formula & symmetry & theory & ρ [g/cm3] & formation energy with respect to competing phases [meV atom⁻¹] & E$_{coh}$ per atom [eV atom⁻¹] & electronic density of states at the Fermi level N(E$_{F}$) [per eV per atom] \\
\hline
Sc$_{4}$TiN$_{5}$ & I4/m & DFT (r2SCAN) & 4.54 & 7 & 6.60 & 0.17 \\